{"compound": "low-density a-InGaZnO₄ (ρ = 5.53 g/cm³)", "system": "O atom (bonded to 1 In, 1 Ga and 1 Zn; 3.74 Å from the defect) at interstitial H (charge +1; as a hydroxyl; nearest metals Zn at 2.4 Å, Ga at 2.5 Å, Ga at 2.5 Å, In at 2.6 Å and In at 3.0 Å)", "method": "r2SCAN", "remark": "not checked against measurements; a learned potential made the glass; without the cell's charged background, about 0.2 eV higher per unit of positive charge; with the core hole its sign may differ", "initial-state O 1s core-level binding energy shift relative to the O average in the defect-free film [eV]": 0.26, "initial-state contribution to the O 1s binding energy shift, referenced to the same atom with no defect present [eV]": 0.01}
{"compound": "m-HfO₂(1̄11) surface with mixed hydroxylation, 2.3 bridging and 2.3 terminal OH per nm²", "system": "reaction O-H* + Si(nPr)Cl3 → O-Si(nPr)Cl2* + HCl (first ligand exchange), 1.31 nm² simulation cell", "method": "HSE06-D3(BJ)//r2SCAN+rVV10", "remark": "not checked against measurements", "ΔE_rxn from the separated reactants to the separated products [eV]": -1.21, "E(separated products, best site found) − E(separated reactants) [eV]": -1.37, "E(adsorbed products) − E(separated reactants), before desorption [eV]": -1.86, "energy needed to release the adsorbed product into the gas phase [eV]": 0.66}
{"compound": "Cu2O", "space_group": "Pn-3m", "system": "Na on Cu's site, with the pure elements as reservoirs", "method": "HSE06", "remark": "not checked against measurements", "formation energy with the Fermi level at midgap [eV]": -1.02, "stable charge state q at midgap E_F [e]": 0.00, "formation energy (charge 0, Fermi level at VBM) [eV]": -1.02}
{"compound": "sinoite (Si₂N₂O)", "system": "nitrogen on the oxygen site (N_O), charge 0, spin 1/2, about Cs symmetry, nucleus: Si with 4 N at 1.70 to 1.72 Å, 1.7 Å from the atom with the most spin, mean of 2 alike", "method": "PBEsol on HSE06 geometries", "spin density integrated over the atom's Voronoi cell [electrons]": 0.002}
{"compound": "loss of one H atom from adsorbed SiH₂ to the surface, forming SiH* and H*, on Si-terminated MoSi₂(112) in the tetragonal phase", "method": "r2SCAN+rVV10//rev-vdW-DF2", "remark": "the same calculation in rev-vdW-DF2 missed its lab check; the surface itself rearranges; no saddle, as the path falls straight to the products", "forward barrier on the proposed reaction coordinate, measured from the adsorbed reactant [eV]": 0.59}
{"compound": "gaseous AsS", "system": "name: arsenic monosulfide", "method": "ωB97M-V//ωB97X-D3(BJ)", "lowest-energy spin multiplicity": 2}
{"compound": "BF(NH₂) + F⁺ + 2e⁻ channel in the electron ionization of gas-phase BF₂(NH₂)", "method": "ωB97M-V//ωB97X-D3(BJ)", "remark": "not checked against measurements", "thermochemical threshold E_th(0 K) [eV]": 24.78}
{"compound": "perovskite SrTiO3 with 1 Zn for Ti and 2 La for Sr in 8 formula units", "system": "lowest arrangement found, stress-free, space group P1, pseudocubic axes a ≤ b ≤ c", "method": "LDA", "remark": "the same calculation in r2SCAN+rVV10 missed its lab check; the cell is polar, so this may be a frozen ferroelectric's response; omits the quantum motion that keeps real SrTiO3 non-polar", "frequency of the a-polarised soft phonon [cm^-1]": 114, "soft phonon frequency for polarization along b [cm^-1]": 86, "soft-mode frequency ω_s in the c direction [cm^-1]": 44, "soft-mode fraction of the ionic dielectric constant along a": 0.21, "Δε_soft/ε_ion along b": 0.14, "relative contribution of the soft mode to the lattice dielectric constant along c": 0.12}
{"compound": "amorphous oxide of In and Ga in the atomic ratio 1:2", "system": "Ga atom (bonded to 5 O; 3.75 Å from the defect) at an O vacancy (charge +2; the missing O was bonded to 1 In and 2 Ga; nearest metals Ga at 1.7 Å, Ga at 1.9 Å, In at 2.2 Å, In at 3.2 Å and Ga at 3.5 Å)", "method": "r2SCAN", "remark": "such values missed their lab check; a learned potential made the glass", "⁷¹Ga C_Q [MHz]": 14.9, "electric-field-gradient (EFG) asymmetry η": 0.52}
{"compound": "4H-SiC", "space_group": "P63mc", "system": "N on C's site next to interstitial H, on the quasi-cubic site of C, net spin 1 μB at charge +1 and 0 μB at charge 0", "method": "HISS", "remark": "one charge is never the lowest (negative U); such values missed their lab check", "E(q = +1, R_eq of q = 0) − E(q = +1, R_eq of q = +1) [eV]": 0.81, "S_HR in charge state +1, from the geometry of charge state 0": 12, "effective harmonic phonon energy of the q = +1 potential energy curve in the +1/0 configuration coordinate diagram [meV]": 64, "E(q = 0, R_eq of q = +1) − E(q = 0, R_eq of q = 0) [eV]": 1.03, "S_HR in charge state 0, from the geometry of charge state +1": 13, "effective harmonic phonon energy of the q = 0 potential energy curve in the +1/0 configuration coordinate diagram [meV]": 78}
{"compound": "gaseous AlH2(OMe)⁺", "system": "doublet, cation of: dihydrido(methoxo)aluminium", "method": "ωB97X-D3(BJ)", "Hirshfeld partial charge on aluminum [e]": 0.77, "Hirshfeld charge on each terminal H atom bonded to the central Al [e]": -0.08, "sum of Hirshfeld atomic charges over the OCH3 ligand [e]": 0.39, "Hirshfeld spin population on the Al atom": 0.02, "Hirshfeld spin population on each terminal H atom bonded to the central Al": 0.04, "Hirshfeld spin density on the methoxy group": 0.90}
{"compound": "diamond cubic Si", "space_group": "Fd3̄m, cubic", "system": "carbon–tin defect pair (C_Si–Sn_Si), charge 0, atom: Sn with 1 C at 2.28 Å and 3 Si at 2.57 Å, part of the defect", "method": "PBEsol ΔSCF on r2SCAN geometries", "remark": "such values missed their lab check, which had only other elements; one k-point can split like atoms by about 0.3 eV", "ΔE_B(Sn 3d) relative to Sn_Si (q = 0) [eV]": 0.37}
{"compound": "phenol adsorbed on bare NiAl(110)", "system": "molecular adsorption, coverage 1.08 nm⁻²", "method": "r2SCAN+rVV10", "min. d(O–Al), adsorbate O to surface Al [angstrom]": 2.19, "largest-magnitude change in C-O bond length on adsorption (signed) [angstrom]": 0.032, "largest-magnitude change in O-H bond length on adsorption (signed) [angstrom]": 0.013}
{"compound": "N-for-O substitution in amorphous Ga-Zn oxide with 1 Ga to every 5 Zn", "system": "original O-site coordination: 1 Ga + 2 Zn at 1.81, 1.86 and 1.92 Å, respectively", "method": "HISS", "remark": "a learned potential made the glass; not checked against measurements, and a related check on crystals missed; a single hole may be bound too weakly; one site in one model; includes a lasting rearrangement of the glass", "charge-state transition level (+/0) under the CBM [eV]": 1.06, "charge-state transition level (+/0) referenced to the VBM [eV]": 2.35}
{"compound": "AlBr adsorbate on Al₃Ta(110), Al-terminated", "method": "rev-vdW-DF2", "remark": "the surface itself rearranges; some starts fell apart, so it may be short-lived", "zero-point energy change on adsorption (ΔZPE) [eV]": 0.04, "adsorption-induced work function change at a coverage of one adsorbate per 1.4 nm² [eV]": 0.23, "ω_max of the adsorbate (harmonic) [cm^-1]": 387}
{"compound": "cubic BAs", "space_group": "F4̄3m, cubic", "system": "ruthenium replacing boron (Ru_B)", "method": "G0W0 from r2SCAN + r2SCAN relaxation energies", "remark": "less sure for a partly filled d or f shell; not converged with the cell's size; not checked against measurements", "charge-state transition level (+/0) referenced to the VBM [eV]": 1.03, "charge-state transition level (0/-) referenced to the VBM [eV]": 1.72}